Calculated properties

compound, symmetry, system, theory, remark, specific surface energy [J/m²]
(001) CaBi₂O₄ surface, "C2/m, No. 12", -, r2SCAN+rVV10, -, 0.39
(001) BaAuF surface, "P4/nmm, No. 129", -, r2SCAN, perhaps lowered by a distortion, 0.40
(211) ErHg surface, "Pm3̄m, No. 221", -, r2SCAN, -, 1.14
(023) Ti₄GaN₂ surface, "Cmcm, No. 63", -, r2SCAN, -, 2.12
(110) Gd₂TiO₅ surface, "Pnma, No. 62", -, r2SCAN, -, 1.01
Ca2SnO4, Pmc21, (011) surface, r2SCAN, may be polar, 1.44
(110) Ta₂Nb₆O surface, "I4/mmm, No. 139", -, r2SCAN, -, 2.30
(116) AlSF surface, "I4̄m2, No. 119", -, r2SCAN, -, 0.64